Computed values

wurtzite BeTe; RPA@r²SCAN; ΔE relative to the ZB phase 4.01 meV per atom
trigonal ordered Si₀.₅Ge₀.₅ (space group #164); RPA@r²SCAN; ΔE relative to the ZB phase 19.12 meV per atom
B1 MgTe; LDA (remark: doubtful: it includes the strain energy of another functional's geometry); ΔE relative to the ZB phase -17.45 meV per atom
wurtzite BP (space group P63mc); GFN1-xTB (tight binding); ΔE relative to the ZB phase 18.72 meV per atom
hexagonal InP (space group #187); revTPSS (remark: doubtful: it includes the strain energy of another functional's geometry); ΔE relative to the ZB phase 308.4 meV per atom
tetragonal ZnSe (space group #136); WC (remark: doubtful: it includes the strain energy of another functional's geometry); ΔE relative to the ZB phase 53.93 meV per atom
2H-GaSb; TPSSh (remark: doubtful: it includes the strain energy of another functional's geometry); ΔE relative to the ZB phase 7.29 meV per atom
hexagonal BAs (space group #194); r²SCAN+SOC (remark: doubtful: it includes the strain energy of another functional's geometry); ΔE relative to the ZB phase 1151 meV per atom
rock salt BeO; r2SCAN; ΔE relative to the ZB phase 494.3 meV per atom
hexagonal ZnTe (space group #181); PET-OMAD-S (machine-learned potential); ΔE relative to the ZB phase 125.4 meV per atom
BeSe (space group P-3m1); RPA@r²SCAN; ΔE relative to the ZB phase 124.8 meV per atom
wurtzite AlP; HSE06 (remark: doubtful: it includes the strain energy of another functional's geometry); ΔE relative to the ZB phase 4.45 meV per atom